Computed values

Q: What does PBEsol on r²SCAN geometries give for the midpoint of the slip by 1/6[11-2] on (111) in Ag [Fm-3m] (in a short supercell) (remark: not checked against measurements)?
A: The generalised stacking fault energy (GSFE) is 118 mJ/m².

Task: estimate the PBEsol (partly with r²SCAN force constants) + T-matrix and Boltzmann transport result for Mo(Si) in 3C-CSi (neutral defect with 2 unpaired electrons, concentration 1 × 10²⁰ cm⁻³) (remark: the same calculation in r2SCAN missed its lab check; leaves out scattering by the defect's spin or reorientation; from a small supercell, whose images affect the defect strongly).
Answer: mode-averaged phonon scattering rate at 2 THz due solely to defect-induced mass disorder 0.55 ns⁻¹, mode-averaged phonon scattering rate at 3 THz due solely to defect-induced mass disorder 4.1 ns⁻¹, mode-averaged phonon scattering rate at 4 THz due solely to defect-induced mass disorder 25 ns⁻¹, mode-averaged phonon scattering rate at 6 THz due solely to defect-induced mass disorder 290 ns⁻¹, mode-averaged phonon scattering rate at 8 THz due solely to defect-induced mass disorder 82 ns⁻¹ and mode-averaged phonon scattering rate at 12 THz due solely to defect-induced mass disorder 58 ns⁻¹

Task: estimate the ωB97M-V/C-PCM//B3LYP-D4 result for the aqueous cleavage of the Si-O bond of Si(OH)3-OAl(OH)3⁻ (a cluster model of a silicate of Al) by OH⁻ (associative attack at 1 molar etchant, with 3 more water molecules included explicitly) (remark: this method missed its lab check; continuum solvation is poor at so high a charge; includes the metal's uptake of water; the metal may hold too few waters; forms with a further bridge, which can be much lower, were left out).
Answer: relative Gibbs energy of the pre-reactive complex (25 °C, separated reactants as zero) 1.9 kJ/mol, activation free energy from the separated reactants to the first transition state (Si–O bond formation) at 25 °C 53.6 kJ/mol, ΔG for forming the first intermediate, an adduct, from the separate reactants at 25 °C 45.5 kJ/mol, ΔG(separated reactants → adduct Int2) at 25 °C 72.0 kJ/mol and G(product complex) − G(separated reactants) at 25 °C 17.6 kJ/mol

Task: estimate the transition-state theory on PBEsol result for a single Mo adatom on Ru(0001) with Mg in a quarter of its top layer (remark: not checked against measurements; the added element's arrangement is assumed; the prefactor is assumed, and may be tenfold off).
Answer: exchange rate per path with a surface atom at 25 °C 1.3e-33 s⁻¹, exchange rate per path with a surface atom at 100 °C 1.9e-24 s⁻¹, exchange rate per path with a surface atom at 250 °C 4.9e-14 s⁻¹ and exchange rate per path with a surface atom at 400 °C 2.9e-08 s⁻¹

Task: estimate the HSE06 on r²SCAN geometries result for an O atom (bonded to 2 In and 1 Zn; 2.87 Å from the defect) at an O vacancy holding one H (charge +1; as H on metal; the missing O was bonded to 2 In and 1 Ga; nearest metals In at 2.0 Å, In at 2.2 Å, Ga at 2.9 Å, Ga at 3.1 Å and Zn at 3.2 Å) in amorphous InGaZnO4 of low density (5.53 g/cm³) (remark: such values missed their lab check; a learned potential made the glass).
Answer: ¹⁷O quadrupolar coupling constant C_Q 5.99 MHz

Task: estimate the PBEsol on HSE06 geometries result for the (N(O) + H(i)) complex in zincite (OZn) (charge +1, spin 1/2, about Cs symmetry, nucleus: H with 1 N at 1.03 Å, part of the defect, 1.03 Å from the atom with the most spin).
Answer: ¹H isotropic hyperfine coupling constant -23.8 MHz, T(¹H) (A∥ = A_iso + 2T) 15.1 MHz and atomic spin population (Voronoi partitioning) 0.031 electrons

Task: estimate the LAK on r²SCAN geometries result for an O atom (bonded to 1 In and 3 Zn; 2.56 Å from the defect) at interstitial H (charge -1; as H on metal; nearest metals Zn at 1.8 Å, In at 1.9 Å, Zn at 2.0 Å, Zn at 3.0 Å and In at 3.1 Å) in non-crystalline In-Zn oxide of metal composition In:Zn = 1:1 (remark: such values missed their lab check; a learned potential made the glass; it may ionize in a larger cell; usually not the lowest form at this charge; the sign means little, as η is near 1).
Answer: ¹⁷O quadrupolar coupling constant C_Q -1.80 MHz

Task: estimate the PBE0-D3(BJ)/SMD//B3LYP-D4 with 12 explicit outer waters result for the aqueous half-reaction [RuO2F(OH)(H2O)] + H2O + 2 H⁺ + 2 e⁻ ⇌ [RuF(OH)3(H2O)2] (remark: the method's mean absolute error on like measurements is 0.19 V).
Answer: E°_red (vs. SHE) 1.22 V

Q: What does transition-state theory on ωB97M-V//r²SCAN+rVV10 give for (cyclopentadienyl)tris(dimethylamido)hafnium adsorbed on a full inhibitor layer of 1,2,4-triazole (bound by triazole + OH* → C2H2N3* + H2O; 3.4 per nm²) on OH-terminated amorphous SiO2 (4.1 OH nm⁻²) (1.45 nm² supercell, gas pressure 10 Pa) (remark: not checked against measurements; one patch of a glass that a learned potential made; the slab has a lower form; with estimated vibrations)?
A: The log10 θ_eq of the intact molecule at 250 °C, neglecting reactions is -6.2.

Q: What does r²SCAN+rVV10 give for P21/c HfO2 doped with 6.25% Ce on cation sites, the dopants filling adjacent cation planes in turn perpendicular to the b axis of the polar phase (Hf30Ce2O64 supercell, zero stress)?
A: The smallest of the three pseudocubic lattice parameters is 5.119 Å, the intermediate pseudocubic lattice constant is 5.208 Å and the largest of the three pseudocubic cell lengths is 5.273 Å.

Task: estimate the binary-encounter-Bethe (BEB) theory on Hartree-Fock orbitals with an ωB97M-V threshold result for gaseous NbCl5(NH3) (name: amminepentachloroniobium) (remark: not checked against measurements; Hartree-Fock's electronic state may differ from DFT's).
Answer: 100 eV total electron ionisation (EI) cross-section 20.8 Å², 200 eV total electron ionisation (EI) cross-section 16.4 Å², 500 eV total electron ionisation (EI) cross-section 9.52 Å² and 1000 eV total electron ionisation (EI) cross-section 5.75 Å²

Task: estimate the HSE06 on r²SCAN geometries result for a Ga atom (bonded to 4 O at 1.82 to 1.86 Å) (the 3rd highest in coupling of 3 such) in non-crystalline Ga-Zn oxide of metal composition Ga:Zn = 5:1 (pristine structure from quench run 1) (remark: such values missed their lab check; a learned potential made the glass).
Answer: C_Q(⁷¹Ga) -8.3 MHz

Task: estimate the r²SCAN+rVV10 result for Pt/Cu(111) (single adatom, B step, triangular microfacet) (remark: this method missed its lab check on barriers; the adatom is metastable, as it's lower once it enters or rearranges the surface).
Answer: terrace migration energy for hopping, upper terrace 0.044 eV, edge-diffusion activation barrier at the lower step edge (hop mechanism) 0.547 eV, step-descent barrier by hopping, from the upper step edge 0.995 eV, Ehrlich–Schwöbel barrier via hopping (saddle-point energy at the step minus that on the terrace) 0.832 eV, step-descent barrier by exchange, from the upper step edge 0.019 eV and ΔE_ES for the exchange mechanism, E_TS(descent) − E_TS(terrace) -0.144 eV

Task: estimate the TASK on r²SCAN geometries result for Ge-substituted GaN (P63mc, Ga-site dopant fraction 6.25%, dopant concentration 2.7×10²¹ cm⁻³) (neutral dopants in a periodic supercell, undoped r2SCAN lattice parameters, without SOC) (remark: not checked against measurements).
Answer: free-electron density normalized to the dopant density (n/N_dop) 1

Task: estimate the PBE0-D3(BJ) on r²SCAN+rVV10 geometries result for the reaction Al-O + H2S → Al-SH + H-O of one molecule with one Al-O bond in amorphous Al2O3 (at one 1.77 Å bond picked for a low transition state, with the attacked Al bonded to 4 O, and the leaving O to 3 Al at angles of 91° and 138° to the bond) (remark: a learned potential made the glass; the attacked bond doesn't fully break).
Answer: calculated HOMO–LUMO gap of the transition-state cell at Γ 6.16 eV and calculated cell bandgap at the Γ point after the reaction 5.82 eV

Q: What does ωB97M-V/SMD//B3LYP-D4 give for the aqueous Si(OH)3-OB(OH)2 + H2O reaction with H3PO4 assistance (Si-O cleavage, borosilicate glass cluster model) (associative attack at 1 molar etchant, with 3 more water molecules included explicitly) (remark: this method missed its lab check)?
A: The G(product complex) − G(separated reactants) at 25 °C is 30.0 kJ/mol.

Q: What does TASK on r²SCAN geometries give for P42/mnm SnO2 with [Nb_Sn] = 1.7×10²¹ cm⁻³ (6.25% of Sn sites) (neutral dopants in a periodic supercell, undoped r2SCAN lattice parameters, without SOC) (remark: not checked against measurements; dopant states pin the Fermi level, so the carrier count is an estimate)?
A: The M_tot per dopant is 0.95 μ_B, the Nb magnetic moment is 0.76 μ_B and the mag. moment on the atoms bonded to Nb is -0.13 μ_B.

Q: What does r²SCAN on r²SCAN+rVV10 geometries give for a Zn atom (in CH3Zn; bonded to C, and to 2 Ru of the surface) of reacted ZnMe2 (split into CH3Zn (on Ru) and CH3 (on Al and Ru)) on pristine RuAl (110) facet (adsorbate coverage of 1.00 per nm²) (remark: other products may be lower)?
A: The Bader charge on Zn in the ground state is 0.42 e, the Zn Bader charge (core-hole state, incl. hole charge) is 0.71 e and the extra electrons in the adsorbate's Bader volumes with the core hole relative to the ground state (overestimate of charge transfer) is 0.77.

Q: What does LDA give for wurtzite-structure GaN containing 4.17 at.% zinc and 4.17 at.% titanium relative to total cations (no applied stress, one SQS realization with cell contents Ga44Zn2Ti2N48) (remark: not checked against measurements)?
A: The a-axis lattice constant is 3.160 Å and the lattice constant c is 5.141 Å.

Task: estimate the r²SCAN on HSE06 geometries result for a vacancy of O next to a vacancy of O in monoclinic HfO2 [P21/c] (charge +1, spin 1/2, on the O site with 4 Hf at a mean 2.20 Å and the O site with 3 Hf at a mean 2.08 Å, about C1 symmetry, nucleus: Hf with 6 O at 2.03 to 2.23 Å, 5.19 Å from the atom with the most spin) (remark: hardly checked against measurements for such a metal; the orbital term is left out, and may be large; the isotropic part lacks core polarization).
Answer: isotropic hyperfine coupling constant of ¹⁷⁷Hf 13.8 MHz and ¹⁷⁷Hf anisotropic hyperfine parameter b (A∥ = a + 2b) 1.86 MHz

Task: estimate the r²SCAN-D4/SMD//B3LYP-D4 with 12 explicit outer waters result for the aqueous half-reaction [Fe(OH)(H2O)5]²⁺ + e⁻ ⇌ [Fe(OH)(H2O)5]⁺ (remark: the method's mean absolute error on like measurements is 0.30 V).
Answer: E°_red (vs. SHE) 0.09 V

Task: estimate the RPBE-D3//r²SCAN+rVV10 result for SiMe3(NHSiMe3) adsorbed on β-Si3N4(0001) with 6.0 F and 6.0 NH per nm² (coverage 0.67 per nm², intact) (remark: not checked against measurements).
Answer: E_ad (negative values indicate attraction to the surface) -0.56 eV

Task: estimate the r2SCAN result for an O atom (neighbours Zn at 1.94 Å (which has 3 O), Ga at 1.95 Å (5 O), Zn at 2.01 Å (4 O), Zn at 2.14 Å (3 O); 1.97 Å from the defect) at an O vacancy holding one H (charge 0; as H on metal; the missing O was bonded to 1 Ga and 3 Zn; nearest metals Zn at 1.7 Å, Zn at 2.0 Å, Ga at 2.2 Å, Zn at 2.3 Å and Ga at 3.3 Å) in non-crystalline Ga-Zn oxide of metal composition Ga:Zn = 1:1 (remark: not checked against measurements; a learned potential made the glass; this form is never the stable one in HSE06).
Answer: ¹⁷O isotropic hfcc -79.0 MHz, smallest-magnitude principal component of the oxygen-17 hyperfine interaction -64.0 MHz, ¹⁷O hyperfine coupling A_yy (intermediate-magnitude principal value) -64.0 MHz and principal value of A(¹⁷O) with the largest magnitude -107 MHz

Q: What does PW6B95-D3(BJ)//ωB97X-D3(BJ) give for the abstraction SiH3N(CH3)2(g) + O(g) → SiH2N(CH3)2(g) + OH(g)?
A: The enthalpy change from reactants to products at 298 K is -61.8 kJ/mol.